Calculated properties

Within r2SCAN+rVV10, one monolayer of PbSnTe<sub>2</sub> in the SnS structure type, oriented with Sn,Te above and Pb,Te below (uniform polarization reversal at fixed lattice, at the transition state) (remark: not checked against measurements) is found to have a minimum bond length d(Pb–Te) for Pb in 5-fold coordination of 2.97 angstrom, a maximum Pb-Te distance for Pb with 5 neighbors of 3.29 angstrom, a minimum bond length d(Sn–Te) for Sn in 5-fold coordination of 2.92 angstrom and a maximum Sn-Te distance for Sn with 5 neighbors of 3.39 angstrom.